orthorhombic perovskite lanthanum gallate
functional: HSE06+BSE
n(589 nm) with excitonic effects: 2.165